crystal & space group & case & functional & DOS near E_F (about ±0.2 eV) [states/eV per atom] \\
\hline
Zr2Zn2GaSn & No. 187 & at the lattice parameters of Zr2Zn2GaAl & HSE & 0.218 \\